Computed values

gas-phase DEA channel V(SiH3)Cl3 + e⁻ → VCl3 + SiH3⁻ / CCSD(T)//ωB97X-D3(BJ) (remark: not checked against measurements; some of this molecule's thresholds have a large triples correction) / thermodynamic threshold energy at 0 K 0.18 eV
O vacancy occupied by a single H atom in amorphous In-Ga-Zn-O (In:Ga:Zn = 3:2:1), charge state -1, H bonded to In (1.71 Å), closest O 2.51 Å away from H / r2SCAN (remark: a learned potential made the glass; this method's wavenumbers just missed their lab check) / ω_max of H (harmonic) 1775 cm^-1 / QTAIM charge of H -0.34 e